| crystal | case | functional | remark | shift in the O K-edge absorption threshold with respect to the same atom without the defect [eV] | E_centroid(with defect) − E_centroid(without defect) for the same atom's O K-edge absorption [eV] |
|---|---|---|---|---|---|
| a-In–Ga–Zn–O with cation ratio In:Ga:Zn = 3:2:1 | O atom (neighbours Ga at 1.90 Å (which has 4 O), In at 2.28 Å (5 O), In at 2.34 Å (6 O), In at 2.35 Å (5 O); 2.48 Å from the defect) at an O vacancy (charge 0; the missing O was bonded to 4 In; nearest metals In at 1.7 Å, In at 2.1 Å, In at 2.1 Å, In at 2.3 Å and Ga at 3.3 Å) | r²SCAN with a full core hole | such values missed their lab check; a learned potential made the glass | -0.41 | -0.13 |
| a-Ga-Zn-O (cation ratio Ga:Zn = 5:1) | O atom (of a hydroxyl; neighbours Ga at 1.87 Å (which has 5 O), Ga at 1.94 Å (5 O); H at 0.994 Å; 0.99 Å from the defect) at interstitial H (charge +1; as a hydroxyl; nearest metals Ga at 2.4 Å, Ga at 2.4 Å, Ga at 2.6 Å, Zn at 2.7 Å and Zn at 3.1 Å) | r²SCAN with a full core hole | such values missed their lab check; a learned potential made the glass | 1.77 | 1.77 |